Calculations on N$_6$ScY$_5$ in C2/m, No. 12 with r2SCAN+rVV10 yield a formation energy of -2.04 eV per atom. With r2SCAN+U, we obtain for MnO$_4$Pd in P2$_1$/c, No. 14 a formation energy of -1.17 eV per atom.